{"formula": "C on Si's site with added F near the interface of nitrided SiO2 on the polar faces of 4H-SiC", "case": "interface 1, nitrided SiO2 against the Si face ((0001)) of 4H-SiC, 3.2 Å into the 4H-SiC", "xc": "DFT-r2SCAN", "remark": "one site in one model; not checked against measurements", "energy of the passivation reaction with atoms taken from or returned to F2 molecules, for a Fermi level in the middle of the 4H-SiC band gap (negative when exothermic) [eV]": -1.12, "passivation energy E_pass (HF in, 1/2 H2 out, negative = exothermic) at midgap Fermi level of 4H-SiC [eV]": 1.70}